Within r2SCAN, SnSe, doped with 10^19.7 cm⁻³ Na, grown at 700 °C with anion share 1 is found to have a log10 p (cm^-3) of 20.42, a common logarithm of the compensating charge per cubic centimetre of 15.86, a log10 of the solid solubility limit in atoms/cm³ of 20.67 and a chemical-potential supersaturation of -0.288 eV.

LaThPbSb (R3m) was studied in r²SCAN, where its density equals 8.40 g/cm^3, its decomposition energy ΔEd (compound minus competing phases) equals 18 meV atom⁻¹, its cohesive energy of the solid equals 4.80 eV per atom and its density of states at the Fermi level equals 0.18 per eV per atom.

Within vdW-DF-cx, monoclinic BaGeCl4 (No. 4) is found to have a formation energy of -1.85 eV per atom.

Within r²SCAN, monoclinic ZrCu5Al7H (No. 8) is found to have a theoretical band gap Eg of 0.00 eV.

RbNaO2 (P63/mmc) was studied in HSE, where its theoretical Eg (direct) equals 3.25 eV.

Within r²SCAN, tetragonal BaPd2Ga2 (No. 139) is found to have a formation energy of -0.70 eV per atom.

the L21 Pd2ZrIn(110) surface was studied in r²SCAN, where its electron work function equals 4.03 eV.

Within r2SCAN+rVV10, rhombohedral PbCdBr3 (No. 148) is found to have a density of 5.69 g/cm^3, a decomposition energy ΔEd (compound minus competing phases) of 143 meV atom⁻¹ and a cohesive energy of the solid of 2.56 eV per atom.